* La2MnGaO6 (space group No. 12): r2SCAN+U volume per atom 12.1 Å3/atom